Simulation summary

| formula | space group | case | method | intragrain lattice thermal conductivity along a for a grain size of 100 nm [W/(m K)] | lattice thermal conductivity along the b axis within a single 100 nm grain [W/(m K)] | lattice contribution to the thermal conductivity along c within one grain of size 100 nm [W/(m K)] |
|---|---|---|---|---|---|---|
| GdY3V4O16 | C222 | at 300 K | r²SCAN | 6.0 | 4.2 | 4.2 |
| Ba3Si6O9N4 | P3, trigonal | at 600 K | r²SCAN | 2.0 | 2.0 | 1.2 |
| ZnMg2As2 | P3m1, trigonal | at 300 K | r²SCAN | 1.7 | 1.7 | 1.0 |
| InScS3 | P21/m, monoclinic | at 300 K | r2SCAN+rVV10 | 1.2 | 2.5 | 0.66 |